Calculated properties

formula; case; functional; remark; reaction energy to the adsorbed products, relative to the separated reactants [eV]
amorphous HfO2 surface with an OH density of 6.7 nm⁻²; "reaction OctPO3H2 → C8H18O3P* + H* (by O-H scission; OctPO3H2 = octylphosphonic acid), surface cell area 2.39 nm²"; HSE06-D3(BJ)//r2SCAN+rVV10; "not checked against measurements; one patch of a glass that a learned potential made"; -3.09